Calculated properties

crystal, space group, case, method, remark, result
cobalt disilicide, Fm-3m, K substituting for Co (K_Co), RPBE on r2SCAN geometries, not checked against measurements, "defect formation energy of dissolved K, chemical potentials fixed by bulk K and bulk Co 6.68 eV"
Na2Si2O5 with an amorphous structure, -, "one H2O molecule, at the minimum-energy site of one simulation cell, centre 2.28 Å from the closest atom of the guest-free glass, closest contact H···O = 1.58 Å", PBE0-D3(BJ) on r2SCAN+rVV10 geometries, "not checked against measurements; a learned potential made the glass; bonds of the glass change; for the intact gas, which may also react with the glass", "E_sol (vs. free gas, < 0 if bound) -1.14 eV"
vanadium nitride, P-6m2, Ta interstitial defect (Ta_i), optB86b-vdW on r2SCAN geometries, not checked against measurements; it pushes an atom of V off its site, Ta defect formation energy (reference: elemental bulk Ta) 9.49 eV
tungsten mononitride, Pm-3m, "Sn substituting for N (Sn_N), element-rich limits at μ_i = μ_i(pure element) or where a vacancy formation energy reaches zero, other compounds neglected", RPBE on r2SCAN geometries, not checked against measurements, dissolution energy of Sn from bulk Sn (W-rich) 5.20 eV; dissolution energy of Sn from bulk Sn (N-rich) 5.68 eV